First-principles data

LDA predicts that a sheet of VPO5 (P4/nmm) (2 layers) has a hole effective mass mh* harmonically averaged over directions of 1.411 m_0.
PBEsol gives a neutral Si vacancy (6-fold site) in Sc2Cu2Si3 (P21/m) (28-atom cell) an electronic density of states near the Fermi level (within about 0.4 eV) of 0.348 states/eV per atom.
HSE06 gives RbNaCdO2(0 0 1) (C2/c) (9.6 Å film) a theoretical band gap of 2.5 eV.
r2SCAN+D3(BJ) predicts that a sheet of Mg2SeI2 (P-3m1) (1 layer) has a formation energy from the elements of -1.4 eV per atom.
MS-PBEl gives TaMoAs2(10-10) (P-3m1) (11.5 Å film) an electronic density of states near the Fermi level (within about 0.2 eV) of 0.514 states/eV per atom.
PBEsol gives Hf substituting for Ca (16-fold site) in Ca3Au2Ga7 (C2/m) (1 in 9) an electronic density of states near the Fermi level (within about 0.4 eV) of 0.351 states/eV per atom.
GAM predicts that TiRhCoSn (F-43m) (remark: not the ground state; doubtful: it includes the strain energy of another functional's geometry) has a formation energy from the elements of -0.6 eV per atom.
HSE06 gives a neutral tungsten vacancy in Nb2WCrC2 (P4mm) (24-atom cell, from the pure elements) (remark: doubtful: it includes the strain energy of another functional's geometry) a formation energy of 3.4 eV.
LDA gives KBiSeTe(11-20) (R3m) (10.9 Å film) an electron affinity χ of 3.6 eV.
AM05 gives the (001) surface of ScNbGe (P4/nmm) (7.4 Å film) a vacuum work function of 2.0 eV.
r2SCAN gives iridium diphosphide(0 1 0) (P21/c) (5.8 Å film) a specific surface energy of 1.7 J m-2.
HSE06 gives CaLaCuTe3(0 0 1) (P21/m) (9.6 Å film) a theoretical band gap of 1.5 eV.
optB88-vdW gives a neutral arsenic vacancy in Ag2SnAsSe4 (P1) (32-atom cell) (remark: doubtful: the cells may differ in a second way, such as a distortion that only some of them made, so their differences needn't come from the stated change) an electronic density of states near the Fermi level (within about 0.4 eV) of 0.342 states/eV per atom.
r2SCAN gives platinum at the aluminum position in 211 MAX phase Nb2AlC (1 in 8) a lattice parameter a of 3.112 angstrom, a unit-cell parameter c of 13.93 angstrom, a mean distance between the dopant and its 12 nearest neighbours of 2.996 angstrom and a ΔV/V (per-atom volumes) of 0.291 %.
HSE06 gives a (100)-oriented film of BaZn2Sb2 (about 13 Å thick (on the ordered crystal's own axes), with Hg for the outermost Zn) a vacuum work function of 4.2 eV.
HSE06 gives a neutral titanium-on-antimony antisite in Zr3Ti3GaSb2 (P-62m) (27-atom cell, from the pure elements) (remark: doubtful: it includes the strain energy of another functional's geometry) a formation energy of 4.3 eV.
r2SCAN predicts that a neutral tungsten-on-tellurium antisite (site 1 of 3) in W2SeTe3 (P-3m1) (48-atom cell) (remark: doubtful) has a net spin magnetic moment per cell of 0.222 μB and a largest atomic spin magnetic moment of 0.057 μB.
r2SCAN predicts that a free-standing 2D crystal of NbGeTe4 (Cmc21) (1 layer) has an electronic density of states near the Fermi level (within about 0.2 eV) of 0.430 states/eV per atom.
HSE06 predicts that a (11-20) film of BaLa3 (about 11 Å thick) has a theoretical band gap of 0.0 eV.
HSE06 predicts that YPd2Sn(10-10) (P63/mmc) (7.8 Å film) has an electronic density of states near the Fermi level (within about 0.2 eV) of 0.589 states/eV per atom.
HSE06 gives HfCo6Si6(10-11) (P6/mmm) (11.0 Å film) an electronic density of states near the Fermi level (within about 0.2 eV) of 0.297 states/eV per atom.
r2SCAN predicts that the (100) surface of Hf2NiSi2 (P4/mbm) (6.1 Å film) has a specific surface energy of 2.1 J m-2.
r2SCAN predicts that a neutral interstitial hydrogen atom in MgNb2S4 (Pnnm) (28-atom cell) has a theoretical largest Eg near the Fermi energy of 0.437 eV.
AK13 gives a neutral cadmium vacancy in Mg2CdZnSe4 (P3m1) (32-atom cell) (remark: doubtful: the moment doesn't fit the electron count, so bands are partly filled on this k-mesh) a net spin magnetic moment per cell of 1.553 μB and a largest atomic spin magnetic moment of 0.262 μB.